Simulation summary

crystal & symmetry & method & remark & energy of mixing from Mg2SnGeO6 and Mg2SiGeO6 in the Cm structure [meV/atom] \\
\hline
ordered MgSn0.25Si0.25Ge0.5O3 & #1 & TPSS & doubtful: it includes the strain energy of another functional's geometry & -20.97 \\